DFT results

trigonal Ir2Ni (space group P-3m1), +1% uniaxial strain along [11-20] / GGA-PBEsol / density of states N(E) averaged over approximately E_F ± 0.2 eV 1.310 states/eV per atom / average v_F 3.885 10⁵ m/s / largest single-site spin moment (m_max) 0.033 Bohr magnetons / total energy per atom referenced to zero strain 2.041 meV/atom / uniaxial stress (tension positive) 4.812 GPa
monoclinic Mo2Ru2CN (space group Pm) / LDA / density of states N(E) averaged over approximately E_F ± 0.2 eV 0.540 states/eV per atom
tetragonal InCu2SiS4 (space group I-42m) / r²SCAN / density of states N(E) averaged over approximately E_F ± 0.2 eV 0.241 states/eV per atom
trigonal Co2AlSi2 (space group P-3m1), -0.75% biaxial strain in the (10-10) plane / LDA / density of states N(E) averaged over approximately E_F ± 0.2 eV 0.289 states/eV per atom